Simulation summary

Compound; Space group; Case; Theory; Remark; Maximum zone-center phonon frequency (no LO-TO splitting) [cm-1]
scandium aluminate (ScAlO3); R3c; -; GGA-PBE; without LO-TO splitting; 678
BaSbBr; Fdd2; -; PET-OMat-S+D3(BJ) (machine-learned potential); without LO-TO splitting; 115
GaBP2; P3m1; -; GGA-PBE; without LO-TO splitting; 696
Na3Cl2Br; P-6m2; -; MACE-MPA-0 (machine-learned potential); without LO-TO splitting; 252
AuGaAl; R-3m; -; PET-MAD-S 1.6 (machine-learned potential); without LO-TO splitting; 261
carbon (C); R-3m; free-standing 2D crystal, number of layers: 2; LDA; without LO-TO splitting; 1615
Pb5S4Se; R-3m; -; GGA-PBE; without LO-TO splitting; 224
HfWVC3; P3m1; -; GGA-PBE; without LO-TO splitting; 649
Ni3Al4; C2/m; -; SevenNet-l3i5 (machine-learned potential); without LO-TO splitting; 404
In5PAs2Sb2; R3m; -; GGA-PBE; without LO-TO splitting; 286
MgScSe2I; I-4m2; -; MACE-MPA-0 (machine-learned potential); without LO-TO splitting; 277
In2CS; P3m1; -; GGA-PBEsol; without LO-TO splitting; 535
Sn4S5Se3; P3m1; -; MACE-MPA-0+D3(BJ) (machine-learned potential); without LO-TO splitting; 307
CoNiAl2; P21; -; MEAM (force field); without LO-TO splitting; 448
BaAg2Ga; R-3m; -; MACE-MPA-0 (machine-learned potential); without LO-TO splitting; 137
YSc2N3; Immm; -; SevenNet-0 (machine-learned potential); without LO-TO splitting; 547
Sb2Cl3I3; P31m; -; PBE+D3(BJ); without LO-TO splitting; 211
Ni2AuSn; Fm-3m; -; PET-OMat-S (machine-learned potential); without LO-TO splitting; 188
BiSi2NbO8; I-4m2; -; MACE-MPA-0 (machine-learned potential); without LO-TO splitting; 984
Zn5SeTe4; I-4; -; Stillinger-Weber (force field); without LO-TO splitting; 304
Pd2InSb; Pmn21; -; PET-OMat-S (machine-learned potential); without LO-TO splitting; 176
InAlO3; R3c; -; SevenNet-l3i5 (machine-learned potential); without LO-TO splitting; 669
TiWMoNi; F-43m; -; SevenNet-0 (machine-learned potential); without LO-TO splitting; 192
W2MoSi6; Fmmm; -; MACE-MPA-0 (machine-learned potential); without LO-TO splitting; 397
InGa2Al2As5; Imm2; -; LDA; without LO-TO splitting; 380
NaLiAl2O4; C2/m; -; SevenNet-l3i5 (machine-learned potential); without LO-TO splitting; 670
TiAsCl; P3m1; -; PET-MAD-S 1.6+D3(BJ) (machine-learned potential); without LO-TO splitting; 339
MnFe2Ni3; P2/m; -; PET-OMat-S (machine-learned potential); without LO-TO splitting; 277
Li2Au3Sn; C2/m; -; SevenNet-0 (machine-learned potential); without LO-TO splitting; 296
Pb3HgSeTe3; Amm2; -; MACE-MPA-0 (machine-learned potential); without LO-TO splitting; 125
ZnSnPAs; Cc; -; PET-OMAD-S (machine-learned potential); without LO-TO splitting; 329
SnSiO4; C2; -; GGA-PBE; without LO-TO splitting; 1088